a-HfO2 surface covered with fluorine at 6.7 atoms/nm², reaction HfCl4 → HfCl3* + Cl* at a full inhibitor layer of aniline (bound by aniline → aniline*; 3.3 per nm²), less one molecule per cell,, 1.19 nm² periodic slab, gas held at 10 Pa by transition-state theory on optB88-vdW//r²SCAN+rVV10 (remark: not checked against measurements; a lower path may exist; from a constrained structure, not a true saddle; in the adsorbed product the ligand only bridges to the surface; one patch of a glass that a learned potential made; the product can fall back, so it assumes a further step that takes 1 s; the rate leaves out the wait in a deeper state, so may be far too fast; the slab has a lower form; the top may be a constrained point on the way into the layer; the top of the way in, as none of the reaction's own was located; with estimated vibrations) => log10 of the net rate per site in s⁻¹, ignoring competing reactions (150 °C) 4.1, log10 of the net rate per site in s⁻¹, ignoring competing reactions (250 °C) 1.9, log10 of the net rate per site in s⁻¹, ignoring competing reactions (350 °C) -0.6